DFT results

## lithiowodginite (Ta3LiO8), (110) surface plane, terminated by O over O
DFT-r2SCAN results
energy of filled surface states above the top of the valence band: 0.38 eV
half the trace of the surface stress tensor (tensile positive): 0.5 N/m